First-principles data

- rock-salt indium nitride, neutral nitrogen self-interstitial, 32-atom simulation cell, N-rich chemical potentials: GGA-PBEsol formation energy 2.6 eV
- CoCu3 in R-3m, (11-20) slab, film thickness 3.7 Å: MEAM (force field) surface energy 1.6 J/m2